First-principles data

Mg3Hg2Se5 in I-4m2 by HSE06+SOC → undoped Seebeck coefficient (900 K) -527 μV/K